With r2SCAN, we obtain for heavily Te-doped Si3Ge (P-4m2) with 1.04% substitution on the Si sublattice (3.8×10²⁰ cm⁻³) (ordered alloy, periodic neutral dopants, site beside 2 Si and 2 Ge, undoped r2SCAN lattice, site symmetry mm2) (remark: the same calculation in HSE06 missed its lab check; another form is close in energy, and other methods may prefer it) a [m_opt(SOC) − m_opt(no SOC)]/m_opt(no SOC) for the rigid-band pristine host with the same number of electrons of 0.0 %.